Calculated properties

We ran MACE-MPA-0 (machine-learned potential) on NiPdGe<sub>2</sub> (space group Pmn2<sub>1</sub>) and found that its cell volume per atom is 15 Å^3/atom. When Sc4Al3Ru (space group Im-3m) is calculated with PET-OMat-S (machine-learned potential), the shear sound speed (polycrystalline) is 3.779 km/s and the Debye characteristic temperature from elastic data is 472.2 K.